Simulation summary

monoclinic ZrMg₂S₄ (C2/m, #12) by optPBE-vdW → E_f -1.6 eV per atom